{"formula": "hexagonal Cu3As (copper(I) arsenide)", "sg": "P6322", "xc": "LDA (VWN)", "density of states within about 0.2 eV of the Fermi level [states/eV per atom]": 0.437}
{"formula": "hexagonal Ta2SiC", "sg": "P63/mmc", "xc": "HSE06", "density of states within about 0.2 eV of the Fermi level [states/eV per atom]": 0.271, "shear modulus (Hill average) [GPa]": 124.1, "Young's modulus (Hill average) [GPa]": 317.9, "elastic constant C11 [GPa]": 333.9, "elastic constant C12 [GPa]": 170.0, "elastic constant C13 [GPa]": 198.7}